DFT results

Calculations on Mn4CuAlC2 (P-6m2) with r2SCAN meta-GGA yield a distance between the nearest manganese and carbon atoms of 1.97 Å, a distance between the nearest manganese and copper atoms of 2.62 Å and a distance between the nearest manganese and aluminum atoms of 2.67 Å.

Calculations on Rb2Er2HfTe6 (C2/m) with HSE06 hybrid DFT (remark: 4f levels left out) yield a theoretical energy band gap of 1.43 eV.